Formula, Space group, System, Method, Result
Fe3P2O10, #12, -1% uniaxial strain along [100], DFT-PBE, lattice parameter a 13.49 Å; b 5.258 Å; lattice constant c 5.183 Å; crystallographic density Dx 3.743 g/cm³; average nearest-neighbor distance 1.655 Å; min. Fe–1NN distance 1.864 Å
BiCl3, -, nanosheet, DFT (LDA), ionization energy 7.83 eV